Calculated properties

compound & system & theory & remark & C_Q(⁶⁷Zn) [MHz] & electric-field-gradient (EFG) asymmetry η \\
\hline
amorphous InGaZnO4 of low density (5.24 g/cm³) & Zn atom (bonded to 4 O; 3.10 Å from the defect) at interstitial H (charge -1; as a hydroxyl; nearest metals Zn at 2.5 Å, In at 2.7 Å, In at 2.7 Å, Zn at 3.1 Å and In at 3.3 Å) & r2SCAN & such values missed their lab check; a learned potential made the glass; it may ionize in a larger cell; metals trap two of the electrons, and in HSE06 such forms are almost never as stable as charge +1; includes a lasting rearrangement of the glass & 22.2 & 0.12 \\